Within DD-r2SCAN, a vacancy of Zr in monoclinic ZrO2 in P21/c (net spin 1 μB at charge -1 and 0 μB at charge -2, in a metastable form at charge -1) (remark: one charge is never the lowest (negative U); the host also self-traps holes; such barriers missed their lab check, and real ones can be far lower) is found to have a Marcus-theory energy barrier to hole capture, initial charge -2 of 0.09 eV.
Within HISS, a substitutional Se impurity in diamond-cubic germanium (spin-polarized, total moment 1 μB at charge state +1 and 0 μB at charge state 0) (remark: such barriers missed their lab check, and real ones can be far lower) is found to have a Marcus electron-capture barrier, q = +1 of 0.88 eV.